Simulation summary

We ran PBEsol on layered LiRhO2 (R-3m) (+0.8% uniaxial strain along [11-20]) and found that its min. optical phonon freq. at Γ (imag. as negative) is 130.1 cm-1.